DFT results

Compound & Case & Theory & Remark & Thermochemical threshold energy at 0 K [eV] \\
\hline
the gas-phase dissociative electron attachment e⁻ + NMe2Pr → nPr + NMe2⁻ & parent molecule: N,N-dimethylpropylamine & CCSD(T)//ωB97X-D3(BJ) & not checked against measurements & 2.82 \\
electron-impact ion-pair formation from gas-phase MoF2Cl3 giving MoFCl3⁺ and F⁻ & - & B2GP-PLYP-D3(BJ)//ωB97X-D3(BJ) & not checked against measurements & 9.00 \\